1. clean W(110) surface, reaction [C2H5O]* + HfCl4 → Cl* + [C2H5O]HfCl3 at a full inhibitor layer of (3-aminopropyl)triethoxysilane (bound by APTES → SiC7H18NO2* + C2H5O*; 1.3 per nm²), 1.48 nm² cell, gas at 10 Pa: transition-state theory on r²SCAN+rVV10 (remark: not checked against measurements; the reference layer relaxed to a lower form; with estimated vibrations) log10 of the pre-exponential factor for the reaction from the adsorbed state in s⁻¹ at 250 °C 11.3, decadic logarithm of the rate coefficient in s⁻¹ for reaction out of the adsorbed state at 250 °C 2.9
2. H/Ru(0001) (θ = 1 ML, fcc hollows), reaction RuCp2 → C10H9Ru* + H* (by C-H scission; RuCp2 = bis(cyclopentadienyl)ruthenium), 1.01 nm² cell, gas at 10 Pa: transition-state theory on optB88-vdW//r²SCAN+rVV10 (remark: r2SCAN+rVV10 missed its lab check on sticking probabilities; another reaction may be faster; assumes that the H is carried off) log₁₀ of the net reaction rate per surface site (s⁻¹) at 150 °C, side reactions ignored -9.7, log₁₀ of the net reaction rate per surface site (s⁻¹) at 250 °C, side reactions ignored -7.8, log₁₀ of the net reaction rate per surface site (s⁻¹) at 350 °C, side reactions ignored -6.5, log₁₀ of the net reaction rate per surface site (s⁻¹) at 450 °C, side reactions ignored -5.5